freestanding HfO<sub>2</sub> membrane with (111) faces and 5 cation layers, derived from the monoclinic P21/c polymorph, 49 Å² surface cell, 3 HCl added to each of the top and bottom faces; r²SCAN+rVV10 (remark: not checked against measurements; sensitive to the arrangement of H); magnitude of the vacuum-level step across the film: 0.00 eV; ionisation energy change ΔIE from the bare film (bulk band-edge reference, two-face average): 1.70 eV
substitutional Si on an Al site near the amorphous Al<sub>2</sub>O<sub>3</sub>/amorphous SiO<sub>2</sub> interface, 4.9 Å into the amorphous Al2O3 from interface 2, at a site bonded to 5 O, Fermi level at the VBM of amorphous Al2O3, against Si and fcc Al; HISS (remark: one site in one model; a hybrid's energy for a metal is a doubtful reference; not checked against measurements); defect formation energy in charge state +3: -3.73 eV; defect formation energy in charge state +2: -2.63 eV
beta-Si3N4 (space group P63/m), Pd on Si's site, charge 0, spin 1, about C1 symmetry, nucleus: Si with 4 N at 1.71 to 1.75 Å, 2.89 Å from the atom with the most spin; PBEsol on HSE06 geometries (remark: the ground state is unsure; the isotropic part lacks core polarization); isotropic hyperfine interaction with the ²⁹Si nucleus: 4.74 MHz; ²⁹Si anisotropic hyperfine parameter b (with A∥ = a + 2b): -0.46 MHz
wurtzite aluminum nitride (space group P6<sub>3</sub>mc, hexagonal), defect pair of Al-site Ge and Al-site Zr (Ge<sub>Al</sub>–Zr<sub>Al</sub>), charge -1, spin 1/2, about Cs symmetry, nucleus: Zr with 4 N at 2.01 to 2.28 Å and 1 Ge at 2.60 Å, part of the defect and with the most spin; PBEsol on HSE06 geometries (remark: hardly checked against measurements for such a metal; the orbital term is left out, and may be large; the isotropic part lacks core polarization); anisotropic component (A∥ − A<sub>iso</sub>)/2 of the ⁹¹Zr hyperfine tensor: 13.2 MHz
amorphous SiO2 on amorphous InGaZnO4, In atom (bonded to 6 O at 2.03 to 2.27 Å; bonded to the added O; 4.6 Å into the amorphous InGaZnO4 from the interface) at interstitial O (charge -2; 3.6 Å into the amorphous InGaZnO4 from the interface) in a stack; DFT-HSE06 (remark: one small model of the interface; includes a wider rearrangement of the stack); IAO partial charge on In in the ground state: 1.15 e
PZT 50/50 (Pb<sub>2</sub>ZrTiO<sub>6</sub>) (space group R3m, rhombohedral), Pb-site Au (Au<sub>Pb</sub>), Wyckoff 3a site, 9-fold coordinated by O, mean neighbour distance 2.77 Å; DD-RSH-CAM (remark: this charge state isn't settled); distance between Au and its nearest neighbor O in the +3 charge state: 1.97 Å; gold displacement from the lattice site in the +3 charge state: 1.63 Å; distance between Au and its nearest neighbor O in the +1 charge state: 1.98 Å; gold displacement from the lattice site in the +1 charge state: 1.46 Å; distance between Au and its nearest neighbor O in the -1 charge state: 2.63 Å; gold displacement from the lattice site in the -1 charge state: 0.29 Å
amorphous InGaZnO4 of low density (5.24 g/cm³), In atom (bonded to 5 O; to 4 O without the defect; 3.56 Å from the defect) at interstitial H (charge +1; as a hydroxyl; nearest metals Ga at 2.4 Å, Ga at 2.6 Å, In at 2.8 Å, In at 3.1 Å and Zn at 3.3 Å); LAK on r²SCAN geometries (remark: such values missed their lab check, which had only other elements; a learned potential made the glass; includes a lasting rearrangement of the glass); ¹¹⁵In quadrupole coupling C_Q (eQV_zz/h): 367 MHz
(CH<sub>3</sub>)<sub>3</sub>CNH<sub>2</sub> adsorbed on Ru(0001) with a precoverage of 2.9 PF<sub>3</sub> nm⁻², 1.02 nm² surface supercell; RPBE//rev-vdW-DF2 (remark: the same calculation in rev-vdW-DF2 missed its lab check on clean surfaces); E<sub>ads</sub> (negative if bound): -0.30 eV; shift in adsorption energy vs. the clean surface (positive if weaker): 0.01 eV
α-quartz SiO2(10-10) with 7.6 vicinal silanols per nm², etch step (*O)SiF3 + H2O(g) → *OH + SiF3(OH)(g) (H2O breaking the last Si-O back bond; once the site has reacted with 2 HF), 1.31 nm² cell; RPBE//r²SCAN+rVV10 (remark: r2SCAN+rVV10 missed its lab check on barriers); E<sub>a</sub> (from the adsorbed state): 1.44 eV; relative TS energy (separated reactants = 0): 1.12 eV; E<sub>a</sub>,rev (from adsorbed products): 1.68 eV
ordered Hf<sub>0.5</sub>Zr<sub>0.5</sub>O<sub>2</sub> (space group Pc, monoclinic), defect pair of Hf-site Mg and Hf-site Ta (Mg<sub>Hf</sub>–Ta<sub>Hf</sub>), polar orthorhombic phase, Hf and Zr in alternate (001) planes, charge -2, spin 1/2, about C1 symmetry, nucleus: O with 1 Ta at 2.12 Å, 2 Zr at 2.15 to 2.23 Å and 1 Hf at 2.25 Å, 2.12 Å from the atom with the most spin; r²SCAN on HSE06 geometries; C<sub>Q</sub>(¹⁷O): 0.88 MHz; integrated spin magnetization in the atom's Voronoi volume: 0.038 electrons
amorphous Ga-Zn mixed oxide with a molar Ga-to-Zn ratio of 5:1, Ga atom (bonded to 4 O; 3.97 Å from the defect) at two interstitial H from a split H2 (charge 0; as one H on metal and a hydroxyl; the metals nearest to either H are Ga at 1.6 Å, Ga at 2.4 Å, Ga at 2.5 Å, Zn at 2.8 Å and Ga at 3.0 Å); LAK on r²SCAN geometries (remark: such values missed their lab check; a learned potential made the glass); ⁷¹Ga quadrupole coupling constant (C_Q): 29.9 MHz
tantalum trialuminide (TaAl<sub>3</sub>) (space group I4/mmm, tetragonal), D0₂₂-type, tensile strain along [100] with all other stress components relaxed; DFT-r2SCAN (remark: past the first instability in r2SCAN); true tensile stress at 13.8% strain: 23.3 GPa; true tensile stress at 14.6% strain: 23.6 GPa; true tensile stress at 15% strain: 23.5 GPa; true tensile stress at 15.6% strain: 23.1 GPa; true tensile stress at 16.2% strain: 20.7 GPa; true tensile stress at 17.5% strain: -1.98 GPa
H* on Al/Rh-terminated RhAl(110) with 4.9 AlCl* per nm², 1.01 nm² surface supercell; r²SCAN+rVV10//rev-vdW-DF2 (remark: the same calculation in rev-vdW-DF2 missed its lab check on clean surfaces); formation energy relative to H<sub>2</sub>(g): -0.46 eV; shift in adsorption energy vs. the clean surface (positive if weaker): 0.14 eV
wurtzite gallium(III) nitride (space group P6<sub>3</sub>mc, hexagonal), defect pair of N-site S and a N vacancy defect (S<sub>N</sub>–v<sub>N</sub>), M<sub>tot</sub> = 1 μ_B at q = +1, M<sub>tot</sub> = 0 μ_B at q = 0; DFT-HSE06; charge-state transition level (+/0) referenced to the VBM: 2.51 eV; donor ionization energy (+/0): 0.71 eV
B migration toward the interior of TiSi at its Si/Ti-terminated (210) facet, axes b < c < a, 1.0 B atoms/nm², from its most stable site up to 2.15 Å deep to that 2.15 to 4.3 Å deep; rev-vdW-DF2 (remark: not checked against measurements; run without spin, though it may be magnetic; a host atom moved far off its site); overall energy barrier without zero-point correction: 2.87 eV; ΔZPE‡: 0.01 eV; preexponential factor A at 300 °C: 4.7e+12 s⁻¹
Au<sub>3</sub>Hf (space group Pmmn, orthorhombic), upper face (001), I along [100], single grain, diffuse surfaces (p = 0), lattice parameters with a less than b; r²SCAN + a Boltzmann size-effect model (remark: not checked against measurements; its bulk resistivity comes from a calculation that missed its lab check); square-wire resistivity at 295 K and 5 nm linewidth: 59.7 μΩ cm; square-wire resistivity at 295 K and 10 nm linewidth: 39.6 μΩ cm; square-wire resistivity at 295 K and 20 nm linewidth: 29.9 μΩ cm
SiHCl<sub>2</sub> adsorbed on the Co/Si-terminated (100) surface of CoSi precovered with 1.3 iPr-amd per nm², 1.56 nm² cell, iPr-amd: N,N'-diisopropylacetamidinate; rev-vdW-DF2; closest Cl(ads)–Co(surf) contact: 2.48 Å; closest Si(ads)–Co(surf) contact: 2.22 Å; shortest Si-Si bond length at the adsorbate/surface interface: 2.76 Å; closest H(ads)–Co(surf) contact: 1.58 Å; maximum Cl-Si bond length within the adsorbate: 2.27 Å; internal Si-H bond length of the adsorbate: 1.75 Å
pristine Ir(111) slab, band of the Hf-Cl stretch of Cl bonded to Hf and Ir (one mode per cell) at the reacting site after the step HfCl4 → HfCl3* + Cl*, 1.0 nm² supercell; DFT-PBEsol (remark: such values missed their lab check in r2SCAN+rVV10; the product may have lower forms); harmonic wavenumber: 315 cm-1
a 3-atom Al cluster on TiN(111), with a full layer of F in the places of the next N, lowest form found, unreacted with the surface; RPBE (remark: the same calculation in r2SCAN+rVV10 missed its lab check; rests on an intact structure that is metastable against reacting with the surface; an idealized termination); excess energy per atom relative to the bulk metal: 1.86 eV; mean adsorption energy per atom relative to free atoms (positive = exothermic): 1.30 eV
silicon (100) surface in the 2×1 reconstruction with one iodine atom at each end of every dimer, etch step (*Si)2(*SiI)SiI + HCl(g) → (*Si)2SiICl + *SiHI (HCl breaking the Si-Si dimer bond), 1.18 nm² supercell; rev-vdW-DF2//r²SCAN+rVV10 (remark: r2SCAN+rVV10 missed its lab check on barriers; includes the strain of a crowded layer); E<sub>a</sub> (from the adsorbed state): 2.31 eV; relative TS energy (separated reactants = 0): 2.10 eV; back-reaction barrier: 1.13 eV
4H-SiC (space group P63mc), As on Si's site next to B on C's site, 4H polytype, charge +1, spin 1/2, on the quasi-cubic site of C and the quasi-cubic site of Si, about C1 symmetry, nucleus: B with 3 Si at 1.93 to 2.00 Å and 1 As at 1.94 Å, part of the defect and with the most spin; PBEsol on HSE06 geometries (remark: probably depends on the cell's size); isotropic ¹¹B hyperfine coupling constant: 7.11 MHz; A<sub>dip</sub>(¹¹B) (A∥ = A<sub>iso</sub> + 2A_dip): 13.7 MHz; boron-11 quadrupole coupling constant (QCC): -1.22 MHz; integrated spin magnetization in the atom's Voronoi volume: 0.192 electrons
a-Al<sub>2</sub>O<sub>3</sub>/a-InGaZn<sub>4</sub>O<sub>7</sub> stack, Ga atom (bonded to 4 O at 1.83 to 1.90 Å; 3.0 Å from the defect's centre; 3.5 Å into the amorphous InGaZn4O7 from the interface) at an O vacancy (charge +2; 1.0 Å into the amorphous InGaZn4O7 from the interface) in a stack; r²SCAN ΔSCF on HSE06 geometries (remark: atoms' shifts narrowly missed their lab check; one small model of the interface; includes a wider rearrangement of the stack); Ga 2p CLS vs. the same atom with the defect absent: -0.01 eV
the aqueous cleavage of the Si-O bond of SiH(GeH3)2-OH (a cluster model of SiGe) by H3PO4, 3 further explicit waters, etchant at 1 mol/L, an alternative to the lowest path found, associative path; r²SCAN-D4/SMD//B3LYP-D4 (remark: this method missed its lab check; rough, as a constrained structure stands in for a saddle); Gibbs energy of activation at 25 °C taken as the largest increase from the reactants or any preceding minimum: 61.7 kJ mol⁻¹
V_As near the interface of coherently strained In<sub>0.5</sub>Ga<sub>0.5</sub>P on GaAs(001), 2.1 Å into the GaAs from interface 1, site bonded to 4 Ga; DFT-HSE06 (remark: one site in one model; this method missed its lab check); isotropic 69Ga hyperfine parameter at the most spin-polarized atom in charge state -2: 827.3 MHz